| Formula | Space group | Case | Method | Remark | Result |
|---|---|---|---|---|---|
| ordered SnS<sub>1.5</sub>Te<sub>0.5</sub> | - | substitutional phosphorus impurity at the sulfur site (PS) (site 2 of 3) in a sheet, 1 out of 18 | r²SCAN | - | a 3.688 Å; lattice constant b 6.630 Å; geometric thickness (center to center of the outermost atoms) 3.748 Å; mean dopant–neighbour distance over the 3 closest atoms 2.558 Å; relative variation of the area per atom -1.399 % |
| Y<sub>3</sub>Ru<sub>2</sub>In | No. 123 | (101) surface plane, slab thickness = 9.8 Å | PBEsol | - | DOS near E<sub>F</sub> (about ±0.2 eV) 0.620 states/eV per atom |
| Pt<sub>2</sub>Co<sub>3</sub>Ni<sub>2</sub>Al<sub>7</sub> | No. 10 | - | BEEF-vdW | - | magnetic moment per atom 0.18 μB per atom |
| MnTe2 | P-3m1 | sheet, 3 layers | HSEsol | - | calculated E<sub>g</sub> 0.00 eV |
| Al<sub>6</sub>P<sub>5</sub>As | No. 5 | - | PBEsol | - | hole effective mass (harmonic mean over directions) 0.325 m_0; VRH shear modulus G 44.62 GPa; E<sub>VRH</sub> 113.8 GPa; maximum phonon frequency at Γ (simulation cell) 432.5 cm-1; VRH Poisson's ratio 0.275; estimated Vickers hardness (empirical correlation) 6.737 GPa |
| ordered W<sub>0.875</sub>Mo<sub>0.125</sub> | No. 166 | neutral molybdenum on the tungsten site (MoW) (site 1 of 3), supercell size: 32 atoms, chemical potential limit: W-rich | r²SCAN | - | ΔE<sub>f</sub> 0.01 eV |
| ZrPdAg | No. 194 | (11-20) surface plane, slab thickness = 7.1 Å | HSE06 | - | work function φ 3.80 eV |
| SrTa2Nb2O6 | P4/mmm | Mo substituting for Ta, 1 in 6 | PBEsol | doubtful: it relaxed to a cell whose proportions differ from the given one's by over 8% | DOS near E<sub>F</sub> (about ±0.4 eV) 0.261 states/eV per atom; spin polarization around the Fermi energy -0.88 %; net spin magnetization integrated over the cell 0.603 μB; max. atomic spin moment m<sub>s</sub> 0.331 μB |
| Ca2Au2PSb | P3m1 | - | HSE06 | doubtful | DOS near E<sub>F</sub> (about ±0.4 eV) 0.141 states/eV per atom |
| ordered HfS<sub>0.25</sub>Se<sub>1.75</sub> | No. 6 | - | GAM | - | calculated widest band gap in the vicinity of the Fermi level 0.560 eV; calculated highest occupied to lowest unoccupied eigenvalue gap 0.560 eV |
| La<sub>5</sub>Ru<sub>2</sub>Ga | No. 69 | substitutional yttrium impurity at the lanthanum site (YLa) (site 1 of 3), 1 out of 20 | PBEsol | - | DOS near E<sub>F</sub> (about ±0.4 eV) 0.903 states/eV per atom |
| triclinic ordered ReS0.5Se1.5 | P-1, No. 2 | point defect Sb_Se (site 2 of 3), substituted fraction x = 1/18 | rVV10 | - | ΔE<sub>sub</sub> 1.67 eV |
| Ca<sub>3</sub>Zn | No. 63 | neutral boron interstitial defect (B<sub>i</sub>), supercell size: 24 atoms, chemical potential limit: Ca-rich | PET-OMat-S (machine-learned potential) | - | ΔE<sub>f</sub> 1.08 eV |
| InGa3Se3S | Pm | - | HSE06+D3 | - | calculated direct gap E<sub>g</sub>,dir 1.810 eV; hole effective mass (harmonic mean over directions) 0.388 m_0 |
| AgIn<sub>2</sub>Po<sub>3</sub>At | No. 1 | substitutional zinc impurity at the indium site (ZnIn) (next to 4 Po), 1 out of 8 | MS1 | doubtful: it includes the strain energy of another functional's geometry | ΔE<sub>sub</sub> 0.46 eV |
| Hf<sub>2</sub>ZrN<sub>2</sub> | No. 160 | substitutional oxygen impurity at the nitrogen site (ON) (site 1 of 2), 1 out of 14 | r²SCAN | - | ΔE<sub>sub</sub> -1.52 eV |
| ordered Cd<sub>0.25</sub>Zn<sub>0.75</sub>S<sub>0.5</sub>Te<sub>0.5</sub> | No. 156 | (11-20) surface plane, slab thickness = 6.2 Å | HSE06 | - | mean nearest-neighbor separation 2.438 Å; vertical distance between the film's topmost and bottommost nuclei 4.745 Å; shortest nearest-neighbor distance 2.258 Å |
| RbVOBr4 | C2 | neutral H interstitial, 28-atom cell | HSE06+D3(BJ) | - | calculated widest band gap in the vicinity of the Fermi level 1.731 eV; calculated highest occupied to lowest unoccupied eigenvalue gap 1.731 eV; net spin magnetization integrated over the cell 1 μB |
| Hf<sub>2</sub>NbS<sub>3</sub>Te<sub>3</sub> | No. 156 | neutral tellurium vacancy defect (VTe) (site 3 of 3), pure-element reservoirs, 36-atom supercell | LDA | doubtful: it includes the strain energy of another functional's geometry | ΔE<sub>f</sub> 3.18 eV |
| CaCrF<sub>5</sub> | No. 15 | substitutional lutetium impurity at the calcium site (LuCa), 1 out of 4 | OFR2 | - | net spin magnetization integrated over the cell 13 μB; max. atomic spin moment m<sub>s</sub> 3.128 μB |
| ordered Mg<sub>0.2</sub>Hg<sub>0.8</sub>S<sub>0.8</sub>Se<sub>0.2</sub> | No. 44 | - | PBEsol | - | calculated E<sub>g</sub> 0.00 eV |
| La<sub>5</sub>IrGa<sub>2</sub> | No. 55 | (010) surface plane, slab thickness = 18.1 Å | r²SCAN | - | DOS near E<sub>F</sub> (about ±0.2 eV) 0.993 states/eV per atom |
| AuCuSn2 | R-3 | (11-20) surface, 3.7 Å film | r²SCAN | - | surface energy 0.59 J m-2 |
| Te<sub>2</sub>Se | No. 160 | - | vdW-DF-C09 | - | formation energy from the elements 0.02 eV atom⁻¹ |